DFT results

Task: estimate the r2SCAN result for La4AsP2 (Cmc21).
Answer: formation energy -1.5 eV/atom

Q: What does r²SCAN+rVV10 give for HoTiO3Cl (C2/m, #12)?
A: The formation energy is -3.5 eV/atom.

Q: What does r²SCAN+rVV10 give for TlAuS (Cmcm, #63)?
A: The formation energy is -0.3 eV/atom.

Task: estimate the PBEsol result for U3Pt3Ga8 (Immm).
Answer: formation energy -0.3 eV/atom

Task: estimate the r²SCAN+U result for Pb2MnSiO6 (P21, #4).
Answer: formation energy -2.0 eV/atom

Q: What does r2SCAN give for Ba4Sb3 (I-43d, #220)?
A: The formation energy is -1.3 eV/atom.

Task: estimate the r²SCAN+D4 result for 2H-WS2 (P63/mmc, #194).
Answer: formation energy -0.9 eV/atom
In experiments on it, the formation enthalpy is -259.4 kJ/mol (C7, 298.15 K).

Q: What does PBE give for Y2HgF7 (P-1, #2)?
A: The formation energy is -3.5 eV/atom.